Computed values

Within HSE06, a C dangling bond (backed by three Si) near the interface of nitrided SiO2 on 4H-SiC(11-20) (0.8 Å into the 4H-SiC from interface 1) (remark: one site in one model; this method failed its lab check) is found to have an optical transition level for charge 0 → -1 above E_V of 4H-SiC of 2.26 eV, an energy gained by relaxing the defect in charge state -1 from the geometry of charge state 0 of 0.65 eV, an optical transition level for charge -1 → 0 above E_V of 4H-SiC of 0.97 eV, an energy gained by relaxing the defect in charge state 0 from the geometry of charge state -1 of 0.64 eV and a mass-weighted distortion ΔQ (0/-1) of 1.3 amu^½ Å.